HfCl4 adsorbed on a full inhibitor layer of aniline (bound by aniline + OH* → C6H6N* + H2O; 4.5 per nm²), less one molecule per cell, on a-Al2O3 (7.2 OH/nm²) (lateral cell area 1.11 nm², under 10 Pa of gas) was studied in transition-state theory on r2SCAN+rVV10 (remark: not checked against measurements; one patch of a glass that a learned potential made; the slab has a lower form; with estimated vibrations), where its base-10 logarithm of the equilibrium fractional coverage of the intact adsorbate at 250 °C, without reactions equals -0.1.
Cl-precovered Rh(111) (6.0 × 10¹⁴ Cl cm⁻²): O2* → 2 O* (slab area 1.01 × 10⁻¹⁴ cm² per cell) was studied in rev-vdW-DF2 (remark: not checked against measurements), where its reaction energy with each species adsorbed separately equals -2.01 eV.
Ag substituting for Si in 3C-silicon carbide in F-43m (1×10^20 uncharged defects per cm³, each with 3 unpaired electrons) was studied in HSE06 (partly with r2SCAN force constants) + T-matrix and Boltzmann transport (remark: the same calculation in r2SCAN missed its lab check; leaves out scattering by the defect's spin or reorientation; may not be converged in the phonon mesh; from a small supercell, whose images affect the defect strongly), where its lattice contribution to thermal conductivity at room temperature including boundary scattering with Lb = 20 nm equals 30.6 W/m·K, its lattice contribution to thermal conductivity at room temperature including boundary scattering with Lb = 100 nm equals 67.5 W/m·K and its lattice contribution to thermal conductivity at room temperature including boundary scattering with Lb = 1000 nm equals 108 W/m·K.
the gas-phase dissociative ionization e⁻ + MoCl4(OEt) → MoCl3(OEt) + Cl⁺ + 2 e⁻ was studied in ωB97M-V//ωB97X-D3(BJ) (remark: not checked against measurements), where its thermodynamic threshold energy at 0 K equals 15.26 eV.